Computed values

Crystal, Symmetry, Method, Maximum longitudinal piezoelectric stress coefficient [C m⁻²], Maximum longitudinal piezoelectric strain coefficient [pC/N], Highest shear-mode piezoelectric charge coefficient [pC/N], Unsigned hydrostatic piezo coefficient dh [pC/N], Maximum g33 over all directions [mV m/N], Maximum k_t² [%]
monoclinic ordered ZnSnSb0.5P1.5, C2, r2SCAN+rVV10 and r2SCAN, 0.06, 0.5, 1.1, 0.3, 3.9, 0.0